First-principles data

Within r²SCAN+rVV10//rev-vdW-DF2, the reaction Rh(C2H4)2(acac)* → Rh(CH3C(O)CHC(CH2)O)(C2H4)2* + H* on Rh(111) precovered with 10.2 O per nm² (1.57 nm² cell, acac: acetylacetonate) (remark: the same calculation in rev-vdW-DF2 missed its lab check on clean surfaces' barriers; the energy of spin polarization is rev-vdW-DF2's; the slab's lower magnetic state isn't used; it binds differently on the clean surface) is found to have a change in transition-state energy from the clean surface, with both energies relative to the gas of 2.04 eV.